compound; case; method; remark; defect-induced shift in the Si 2p binding energy of the same atom [eV]
SiO2 on Si(001) (model 3); "Si atom (bonded to 1 H at 1.45 Å, 2 O at 1.64 to 1.65 Å and 1 Si at 2.30 Å; bonded to the added H; 0.5 Å into the amorphous SiO2 from the interface) at a regular Si-Si bond with added 2 H (charge 0; 0.6 Å into the Si from the interface) in a stack"; HSE06 ΔSCF; "atoms' shifts narrowly missed their lab check; one small model of the interface; atoms move off their sites; a lower structure may be missing; the frozen core made Si's shifts 12% too large in test molecules"; 0.30